First-principles data

crystal	case	theory	remark	lower-bound log₁₀ uptake-rate ratio, Si3N4/SiO2, at 150 °C	lower-bound log₁₀ uptake-rate ratio, Si3N4/SiO2, at 250 °C	upper bound on log10(r_Si3N4/r_SiO2) at 150 °C	upper bound on log10(r_Si3N4/r_SiO2) at 250 °C
amorphous Si3N4 (4.3 NH2 and 4.3 NH per nm²) relative to amorphous SiO2 (4.1 OH per nm²)	initial uptake of tricarbonyl(trimethylenemethane)ruthenium after the inhibitor (dimethylamino)trimethylsilane (100 Pa; a layer with a one-molecule gap in each cell wherever it stays), precursor at 10 Pa	transition-state theory on optB88-vdW//r2SCAN+rVV10 (no better than guessing on published processes)	r2SCAN+rVV10 missed its lab check on sticking probabilities; first steps on ideal surfaces, not a film's selectivity; one patch of a glass that a learned potential made; the limits are for a further step that takes 1 s or no time; the reference surface relaxed to a lower form; the slab has a lower form; this approach missed its lab check on selectivity; uptake on SiO2 is rough	4.0	1.9	8.9	9.3